Q: What does r²SCAN give for orthorhombic La2YGe6 (Pmm2, #25)?
A: The calculated density is 6.38 g/cm3, the ΔE vs. competing phases is 71 meV/atom, the cohesive energy (E_coh) is 4.58 eV/atom and the N(EF) is 0.36 per eV per atom.

Task: estimate the LAK result for orthorhombic Ca2Si (Pnma).
Answer: calculated density 2.19 g/cm3 and ΔE vs. competing phases 19 meV/atom
As measured, it has a density of 2.12 g/cm³ (X-ray).

Q: What does r2SCAN+U+rVV10 give for RbMnO2 (P21/m)?
A: The calculated density is 4.66 g/cm3 and the ΔE vs. competing phases is 46 meV/atom.

Q: What does GGA-PBE give for orthorhombic LaTeI (Pnma, #62)?
A: The calculated density is 6.07 g/cm3, the ΔE vs. competing phases is 93 meV/atom and the cohesive energy (E_coh) is 4.14 eV/atom.

Q: What does r2SCAN+U give for Mn3O4(OH)2 (C2)?
A: The calculated density is 4.56 g/cm3 and the ΔE vs. competing phases is 12 meV/atom.

Q: What does r2SCAN+rVV10 give for rhombohedral Na3Au3Sb2 (R-3m, #166)?
A: The calculated density is 7.65 g/cm3, the cohesive energy (E_coh) is 2.94 eV/atom and the N(EF) is 0.02 per eV per atom.

Task: estimate the r²SCAN result for orthorhombic KCuZrS3 (Cmcm, #63).
Answer: calculated density 3.71 g/cm3 and cohesive energy (E_coh) 4.70 eV/atom

Q: What does r²SCAN give for LuNi4Si (Cmmm)?
A: The calculated density is 9.36 g/cm3, the cohesive energy (E_coh) is 5.20 eV/atom and the N(EF) is 0.567 per eV per atom.